Computed values

ordered VW0.5Mo0.5S4 (No. 156), neutral interstitial vanadium, supercell of 36 atoms by r²SCAN+D3(BJ) (remark: doubtful) → density of states within about 0.4 eV of the Fermi level 0.361 states/eV per atom, spin polarisation near the Fermi level -1.67 %, net spin moment of the cell 4.592 μB, largest spin moment on one atom 2.025 μB
L10 MnAl by LAK → density of states within about 0.4 eV of the Fermi level 0.570 states/eV per atom, spin polarisation near the Fermi level -48.30 %, largest spin moment on one atom 3.567 μB; vs experiment: MnAl (τ, P4/mmm): ordered moment = 1.94 μB (for Mn)
ordered Ta0.5Nb0.5W3 (No. 65), neutral antisite Ta on the Nb sublattice (TaNb), supercell of 32 atoms by vdW-DF3-opt2 → density of states within about 0.4 eV of the Fermi level 0.426 states/eV per atom
MnAu6Ag2 (C2/m) by HSE06 → density of states within about 0.4 eV of the Fermi level 0.237 states/eV per atom, spin polarisation near the Fermi level 0.02 %, largest spin moment on one atom 4.596 μB
TiCo2Pt (P4/mmm) by rVV10 → density of states within about 0.4 eV of the Fermi level 0.983 states/eV per atom
LaRh2P2 (lanthanum rhodium phosphide) (No. 69), As at the P position (AsP) (4-fold site), 1/12 substitution by PBEsol → density of states within about 0.4 eV of the Fermi level 0.405 states/eV per atom
YTiAu6 (Pmm2), neutral Y vacancy, 32-atom cell by HSE06 → density of states within about 0.4 eV of the Fermi level 0.435 states/eV per atom
Cu-Pt-Zn compound Cu3PtZn (No. 15) by PBEsol → density of states within about 0.4 eV of the Fermi level 0.330 states/eV per atom
La2Pt3HgSn4 (P-4m2) by optPBE-vdW → density of states within about 0.4 eV of the Fermi level 0.444 states/eV per atom
AlNbCN (P3m1), neutral Nb interstitial, 36-atom cell by r²SCAN+SOC → density of states within about 0.4 eV of the Fermi level 0.241 states/eV per atom
Ba-Pt-Zn compound Ba2Pt3Zn6 (No. 157), neutral Zn vacancy (VZn) (8-fold site), supercell of 33 atoms by PBEsol → density of states within about 0.4 eV of the Fermi level 0.380 states/eV per atom
Sr-Mg-Ga-Sn compound Sr2MgGa3Sn4 (No. 21), neutral Ga vacancy (VGa) (5-fold site), supercell of 30 atoms by HSE06 → density of states within about 0.4 eV of the Fermi level 0.326 states/eV per atom
CaCuAs (calcium copper arsenide) (No. 194), Te at the As position (TeAs), 1/8 substitution by PBEsol → density of states within about 0.4 eV of the Fermi level 0.342 states/eV per atom
Mn-Ga compound MnGa12 (No. 204) by r2SCAN → density of states within about 0.4 eV of the Fermi level 0.378 states/eV per atom, spin polarisation near the Fermi level -10.54 %, largest spin moment on one atom 3.396 μB
SrPt2CuSi2 (P-3m1), Ge substituting for Si, 1 in 8 by HSE06 → density of states within about 0.4 eV of the Fermi level 0.264 states/eV per atom
Sn5C3Ge2 (No. 156) by optB88-vdW → density of states within about 0.4 eV of the Fermi level 0.196 states/eV per atom
Ba2VS4 (barium vanadium sulfide) (No. 139), In at the vanadium position (In_V), 1/5 substitution by r2SCAN → density of states within about 0.4 eV of the Fermi level 0.281 states/eV per atom, spin polarisation near the Fermi level 77.22 %, net spin moment of the cell 3 μB, largest spin moment on one atom 0.906 μB
Sc5Te8 (scandium telluride) (No. 12), Se at the Te position (SeTe) (site 2 of 3), 1/16 substitution by LAK → density of states within about 0.4 eV of the Fermi level 0.284 states/eV per atom
Y3N2 (yttrium nitride) (No. 166) by r²SCAN-L → density of states within about 0.4 eV of the Fermi level 0.611 states/eV per atom
Ca-Co-In-Sn compound Ca3CoIn3Sn2 (No. 189), neutral antisite Sn on the Ca sublattice (SnCa), supercell of 27 atoms by vdW-DF2 → density of states within about 0.4 eV of the Fermi level 0.425 states/eV per atom
Y3RhPd2In2Sn (No. 8), neutral Y vacancy (VY) (site 2 of 2), supercell of 27 atoms by PBEsol → density of states within about 0.4 eV of the Fermi level 0.659 states/eV per atom
Ba-Ag compound Ba2Ag (No. 164) by HSE06 → density of states within about 0.4 eV of the Fermi level 0.913 states/eV per atom
Ba2CuGa3Al4 (P-4m2) by HSE06 → density of states within about 0.4 eV of the Fermi level 0.289 states/eV per atom
Sr3HfV2O9 (strontium hafnium vanadium oxide) (No. 164), Bi at the vanadium position (Bi_V), 1/4 substitution by BLYP → density of states within about 0.4 eV of the Fermi level 0.150 states/eV per atom, spin polarisation near the Fermi level 59.86 %, net spin moment of the cell 2 μB, largest spin moment on one atom 0.955 μB